Computed values

* Li4PtAg4Sn3 (P31m, No. 157): r2SCAN net spin moment 0.0 μB/atom